First-principles data

We ran DFT (r2SCAN) on ZrVGe$_2$ (P2$_1$/m) and found that its maximum magnetic moment on an individual atom is 1.81 Bohr magnetons, its net magnetization is 0.00 T, its absolute spin polarisation at the Fermi level is 0.00 % and its energetic preference for ferromagnetism over the lowest-lying alternative ordering is -28 meV per magnetic atom.